Simulation summary

* monoclinic hafnium oxide (space group P21/c), substitutional Sr on the Hf site (Sr(Hf)), total magnetization (μB): 0 for q = 0, 1 for q = -1, metastable minimum for q = -1: HSE06 (remark: one charge is never the lowest (negative U)) mass-weighted displacement ΔQ between the charge states (0/-1) 6.72 amu^½ Å, largest displacement of an atom between the charge states (0/-1) 1.10 Å